CsH2PO4 (space group P21) was studied in r2SCAN, where its Raman shift Δν̃ of the most intense peak equals 2948 1/cm, its Raman peak area percent (strongest line) equals 27, its absolute Raman efficiency of the dominant peak equals 48 ×10⁻⁹ per cm per sr, its combined scattering efficiency of all Raman-active modes equals 180 ×10⁻⁹ per cm per sr and its average electronic contribution to the dielectric constant equals 2.31.
Within r2SCAN, As1 B2 P1 (space group I-42d) is found to have an ion-clamped dielectric constant of 9.12, an ionic dielectric constant ε_ion of 0.08, a RI of 3.02, a double refraction of 0.006, a reflectivity below the band gap of 0.253 and an electronic polarizability αe of 8.80 Å³ per formula unit.